Calculated properties

Ir6CrMn (P-6m2, hexagonal) by DFT-LDA (remark: doubtful: it includes the strain energy of another functional's geometry) => ΔH_mix relative to CrIr3 (P63/mmc) and MnIr3 (P63/mmc) -6.667 meV per atom